orthorhombic Cs₂Se (cesium selenide) (No. 43)
functional: HSE
theoretical direct gap Eg,dir: 3.134 eV

rhombohedral Mg₄RhAu₂Ag (No. 166), (112̄0) surface, 6.8 Å thick film
functional: optPBE-vdW
theoretical VBM–CBM gap: 0.00 eV

In4P2AsSb (P3m1)
functional: GGA-PBEsol
formation energy: -0.13 eV/atom

tetragonal Ca₃AgIn₂ (No. 123), (1 1 0) surface, 13.1 Å thick film
functional: r²SCAN
electron work function: 3.22 eV

monoclinic SbSeS (No. 8)
functional: HSE06+D3
crystallographic density Dx: 4.950 g/cm^3
average nearest-neighbour interatomic distance: 2.409 Å
unit-cell parameter a: 15.65 Å
cell length b: 3.971 Å
c: 12.11 Å
cell angle beta (conventional cell): 123.9 °

monoclinic Ti₄Co₃IrRh₄ (No. 13)
functional: GGA-PBEsol
crystallographic density Dx: 10.21 g/cm^3
average nearest-neighbour interatomic distance: 2.549 Å
unit-cell parameter a: 5.232 Å
cell length b: 7.544 Å
c: 8.292 Å
cell angle beta (conventional cell): 104.9 °

rhombohedral CaScBi₂ (No. 166)
functional: GGA-PBEsol
remark: without LO-TO splitting
ω_max(Γ): 192 cm-1

triclinic WAl₄ (No. 1)
functional: vdW-DF-C09
average DOS within approximately ±0.4 eV of the Fermi level: 0.331 states/eV per atom

tetragonal LaIr₂SnSb (No. 129), (1 0 0) surface, 6.6 Å thick film
functional: HSE
theoretical VBM–CBM gap: 0.00 eV

Au3Cu (P63/mmc), (0001) surface, 11.7 Å film
functional: r²SCAN
surface formation energy: 0.90 J/m2

Ga2Al2BAs5 (R3m), (11-20) surface, 3.9 Å film
functional: WC
conduction band minimum below the vacuum level: 3.65 eV

hexagonal BaSrRh₆Zn₄ (No. 191)
functional: LDA
remark: doubtful: it includes the strain energy of another functional's geometry
formation energy: -0.28 eV/atom